DFT results

clean NiAl(110), surface Ni atom (bonded to 6 Al and 4 Ni, and to As of the adsorbate; level with the adsorbate-free surface's top heavy atom) beside intact adsorbed AsH3, adsorbed at an areal density of 1.08/nm²
functional: RPBE ΔSCF on r2SCAN+rVV10 geometries
remark: its lab check passed, but had no case like this; at best metastable, as a reacted form is lower
Ni 2p3/2 XPS peak position on a Fermi-referenced binding-energy scale calibrated with one measured line: 852.95 eV
Ni 2p3/2 CLS relative to the substrate component: 0.08 eV

pristine NiSi(010) in the Pnma setting with b as the smallest lattice parameter, surface Ni atom (bonded to 4 Si, and to S of the adsorbate; level with the adsorbate-free surface's top heavy atom) beside adsorbed atomic S, adsorbed at an areal density of 0.89/nm²
functional: RPBE ΔSCF on r2SCAN+rVV10 geometries
remark: its lab check passed, but had no case like this; the thin slab distorts; the surface is metastable, as it has a lower form; its calibration, in a metal, may not carry over; a bond of the surface opens
Ni 2p3/2 XPS peak position on a Fermi-referenced binding-energy scale calibrated with one measured line: 852.97 eV